[PBEsol] LaGaO in P4/nmm, no. 129: mass density = 5.832 g/cm³, mean NN distance = 2.545 angstrom, cell parameter a = 3.942 angstrom, unit cell dimension c = 8.232 angstrom, average of the 4 shortest interatomic distances from the Ga site = 2.975 angstrom
[LDA] CuGeO3 in R3c (remark: doubtful: the run may have ended in a false, metastable or unconverged electronic or spin state): magnetic moment = 0.00 μB per atom